potassium mercuricyanide [Fd$\bar{3}$m, no. 227]
functional: PBE0
elastic constant C33: 21.9 GPa
elastic constant C44: 3.1 GPa
elastic constant C66: 3.1 GPa

barium zinc fluoride [Cmc2$_{1}$, no. 36]
functional: r2SCANh
calculated band gap: 6.63 eV